4H-SiC (P63mc), Sc on Si's site next to Si on C's site, 4H polytype, charge 0, spin 1/2, on the quasi-cubic site of C and the quasi-cubic site of Si, about C3v symmetry, nucleus: Sc with 4 C at 2.07 to 2.28 Å and 4 Si at 2.53 to 2.63 Å, part of the defect, 2.53 Å from the atom with the most spin / r²SCAN on HSE06 geometries (remark: transition-metal guests' couplings missed their lab check) / isotropic ⁴⁵Sc hyperfine coupling a: 68.6 MHz / axial ⁴⁵Sc hyperfine coupling b (A∥ = a + 2b): 27.9 MHz
m-hafnium dioxide, Sc_Hf-F_O associate, charge -1, spin 1/2, on the O site with 3 Hf at a mean 2.08 Å, about C1 symmetry, nucleus: Sc with 6 O at 2.05 to 2.31 Å and 1 F at 2.19 Å, part of the defect, 4.21 Å from the atom with the most spin / HSE06 (remark: transition-metal guests' couplings missed their lab check) / isotropic ⁴⁵Sc hyperfine coupling a: -0.16 MHz / axial ⁴⁵Sc hyperfine coupling b (A∥ = a + 2b): -0.08 MHz